DFT results

aqueous cleavage of the Si-F bond of Si(OH)3-F by water (helped by NH4⁺), with 3 extra explicit water molecules and 1 M etchant, via an associative route other than the lowest route identified by r2SCAN-D4/SMD//B3LYP-D4 (remark: this method missed its lab check) -> ΔG‡ at 25 °C (maximum rise in G from the reactants or any prior minimum) 70.8 kJ mol⁻¹
Si–Si bond cleavage by HF in water at the (100)-like SiHF-Si edge site of the H-terminated Si10 cage cluster, associative attack at 1 molar etchant, with 3 more water molecules included explicitly by PBE0-D3(BJ)/SMD//B3LYP-D4 (remark: this method missed its lab check; B3LYP-D4 and ωB97M-V disagree, so the saddle may be misplaced) -> ΔG‡ at 25 °C (maximum rise in G from the reactants or any prior minimum) 76.7 kJ mol⁻¹, log10 of the Eyring rate constant per bond (s⁻¹) at 25 °C and 1 M etchant -0.6
In–O bond cleavage in In(OH)2(H2O)-OIn(OH)2(H2O) (a cluster model of In2O3) by H2SO4 in aqueous solution, explicit solvation by 3 extra waters, 1 molar etchant in preassociated form, bond from metal to entering group formed first by ωB97M-V/SMD//B3LYP-D4 (remark: this method missed its lab check; the metal has fewer neighbors than in many solids, so may react far more easily than its film; the metal may hold too few waters; ωB97M-V's barriers on metals are below measured ones; forms with a further bridge, which can be much lower, were left out) -> ΔG‡ at 25 °C (maximum rise in G from the reactants or any prior minimum) 60.9 kJ mol⁻¹, log10 of the Eyring rate constant per bond (s⁻¹) at 25 °C and 1 M preassociated etchant 2.1
the aqueous oxidation of the Si-H bond of Si(SiH3)(CH3)(OH)-H (a cluster model of silicon with carbon) by H2O2, 3 further explicit waters, etchant at 1 mol/L, an alternative to the lowest path found, one-step oxidation by LC-ωPBE-D3(BJ)/SMD//B3LYP-D4 (remark: this method missed its lab check) -> ΔG‡ at 25 °C (maximum rise in G from the reactants or any prior minimum) 186.4 kJ mol⁻¹